Computed values

Formula, Space group, Case, Functional, Volume [Å³/atom]
ZrS1.744O0.256, P-3m1, random mixed crystal, r²SCAN+rVV10, 22.2